At the HSE06+D3(BJ) level, monoclinic HfH$_2$S$_2$ [C2/m] shows a computed E$_g$ (direct) of 3.052 eV.

According to HSE06 hybrid DFT, tetragonal ZrTiGe$_2$O$_8$ [I$\bar{4}$] (+2.4% biaxial strain in the (001) plane, other dimensions held) has a computed E$_g$ (direct) of 4.127 eV, a directional harmonic mean hole mass ⟨1/m$_h$*⟩⁻¹ of 0.942 m₀, a strain energy per atom of 21.56 meV atom⁻¹ and an average in-plane stress (tensile positive) of 13.82 GPa.